{"formula": "ordered Ge0.5Si0.5O2", "sg": "C2", "xc": "DFT (r2SCAN)", "formation energy [eV/atom]": -2.4}
{"formula": "V8O7", "sg": "Fm-3m", "case": "no spin", "xc": "DFT (r2SCAN)", "formation energy [eV/atom]": -1.8}
{"formula": "TiSn3O5", "sg": "Pmc2_1", "xc": "HSEsol", "formation energy [eV/atom]": -1.9}
{"formula": "MnU4N8", "sg": "P-1", "xc": "DFT (r2SCAN)", "formation energy [eV/atom]": -1.3}